LaIr2Al9 (space group I41/amd)
functional: r²SCAN
mean Bader basin volume (La): 22.5 Å³
mean Bader basin volume (Ir): 38.7 Å³
mean Bader basin volume (Al): 11.2 Å³